First-principles data

MACE-MPA-0 (machine-learned potential) gives ZrRuCoIn [F-43m] an atomic volume of 16.4 A^3/atom.